crystal  symmetry  method  electronic density of states near the Fermi level (within about 0.2 eV) [states/eV per atom]
AuCaZn<sub>3</sub>  I4mm  PBEsol  0.463